First-principles data

r²SCAN+D3(BJ) gives a sulfur substitutional on tellurium in MoSeTe [R3m] (1 in 16) a lattice constant a of 3.410 Å, a lattice constant c of 20.26 Å, a mean distance from the doped site to its 3 nearest neighbours of 2.401 Å and a change in volume per atom of -0.757 %.
PBE+D3(BJ) gives ZrSn4S8Se2 [P3m1] a lattice constant a of 3.695 Å and a lattice constant c of 29.16 Å.
Experimentally, Ag3AsS3 (R3c) has a = 10.76, c = 8.66 Å (proustite). PBEsol predicts that Ag3AsS3 [R3c] has a lattice constant a of 10.63 Å and a lattice constant c of 8.777 Å.
PBEsol predicts that an arsenic substitutional on phosphorus in cubic titanium pyrophosphate [Pa-3] (1 in 8) has a lattice constant a of 8.176 Å, a mean distance from the doped site to its 4 nearest neighbours of 1.701 Å and a change in volume per atom of 0.491 %.
PBEsol predicts that an iron substitutional on gallium in indium gallium aluminum nitride In2GaAlN4 [P21] (1 in 4) has a lattice constant a of 6.650 Å, a lattice constant b of 5.353 Å, a lattice constant c of 6.727 Å, a mean distance from the doped site to its 4 nearest neighbours of 1.984 Å and a change in volume per atom of 0.050 %.
r2SCAN gives the zirconium hafnium oxide ZrHf3O8 [Cmmm] a lattice constant a of 6.849 Å, a lattice constant b of 6.856 Å, a lattice constant c of 6.459 Å, a density of 8.264 g/cm³, a mean distance to the nearest neighbour of 2.090 Å and a shortest distance between two atoms of 2.087 Å.
Experiment gives SrSi2 (I41/amd) a = 4.438, c = 13.83 Å (α-ThSi2 type, high-pressure high-temperature synthesised form, X-ray diffraction) and a density of 3.51 g/cm³ (α-ThSi2 type, high-pressure high-temperature synthesised form, X-ray diffraction). PBE predicts that tetragonal strontium disilicide has a lattice constant a of 4.461 Å, a lattice constant c of 13.82 Å, a density of 3.471 g/cm³, a mean distance to the nearest neighbour of 2.623 Å and a shortest distance between two atoms of 2.336 Å.
PBE gives the cesium sodium fluoride CsNaF2 [R-3m] a lattice constant a of 3.806 Å, a lattice constant c of 19.24 Å, a density of 4.002 g/cm³, a mean distance to the nearest neighbour of 2.631 Å and a shortest distance between two atoms of 2.526 Å.
PBE gives an oxygen substitutional on nitrogen in titanium nitride (12.5% O) a lattice constant a of 4.258 Å, a mean distance from the doped site to its 6 nearest neighbours of 2.222 Å and a change in volume per atom of 0.716 %.
In the lab, In (distorted ccp, I4/mmm) shows a density of 7.31 g/cm³. PBE gives fcc indium a lattice constant a of 4.766 Å, a density of 7.043 g/cm³, a mean distance to the nearest neighbour of 3.370 Å and a shortest distance between two atoms of 3.370 Å.
Measurements on Te (P3121) find a = 4.457, c = 5.929 Å (selenium type, hexagonal) and a density of 6.232 g/cm³ (298 K). PBEsol predicts that trigonal tellurium has a lattice constant a of 4.323 Å, a lattice constant c of 5.949 Å, a density of 6.602 g/cm³, a mean distance to the nearest neighbour of 2.905 Å and a shortest distance between two atoms of 2.905 Å.
PBEsol predicts that a gallium substitutional on tin (site 2 of 2) in Sn3GeO8 [Cmmm] (1 in 6) has a lattice constant a of 6.583 Å, a lattice constant b of 6.608 Å, a lattice constant c of 6.228 Å, a mean distance from the doped site to its 6 nearest neighbours of 2.008 Å and a change in volume per atom of -1.700 %.